With LDA, we obtain for Cu4RuTa in F-43m, cubic (remark: doubtful: it includes the strain energy of another functional's geometry) a formation energy per atom of 0.0 eV atom⁻¹.